Calculated properties

bare β-Ga2O3 (010) surface, Cl atom (in Cl2HSi; bonded to Si, and to Ga of the surface) of reacted SiHCl3 (split into Cl2HSi (on Ga and O) and Cl (on Ga)), θ = 0.73 nm⁻² by HSE06 ΔSCF on r2SCAN+rVV10 geometries (remark: its lab check passed, but had no case like this; the surface is metastable, as it has a lower form; other products may be lower) => Cl 2p3/2 binding energy (referenced to the vacuum level of the adsorbate-free surface, calibrated to one measured line) 206.68 eV
low-cristobalite SiO2 (101) facet carrying trimethylsilyloxy groups at 2.4/nm² and OH at 2.4/nm², Cl atom (in Cl2OS; bonded to S; Cl-S 2.43 Å) of reacted SOCl2 (turned into CH3Cl2OS (with CH3 from the slab, on Si)), θ = 0.61 nm⁻² by PBEsol ΔSCF on r2SCAN+rVV10 geometries (remark: its lab check passed, but had no case like this; one of several forms of this termination; other products may be lower) => Cl 2p3/2 binding energy (referenced to the vacuum level of the adsorbate-free surface, calibrated to one measured line) 202.08 eV
(2×2) phase of fcc-site O on Ir(111) at 1/4 ML coverage, Cl atom (bonded to Si, and to Ir of the surface) of intact adsorbed SiCl2, θ = 0.98 nm⁻² by r2SCAN ΔSCF on r2SCAN+rVV10 geometries (remark: its lab check passed, but had no case like this; a bond of the surface opens) => BE(Cl 2p3/2) relative to the Fermi edge with single-line experimental calibration 198.67 eV
hydroxylated monoclinic HfO2 (-111) facet with 2.3 terminal OH and 2.3 μ-OH groups per nm², Cl atom (in CH3Cl2Si; bonded to Si, and to Hf of the surface) of reacted SiMeCl3 (split into CH3Cl2Si (on Hf and O) and Cl (on Hf)), θ = 0.76 nm⁻² by HSE06 ΔSCF on r2SCAN+rVV10 geometries (remark: its lab check passed, but had no case like this; other products may be lower) => Cl 2p3/2 binding energy (referenced to the vacuum level of the adsorbate-free surface, calibrated to one measured line) 205.14 eV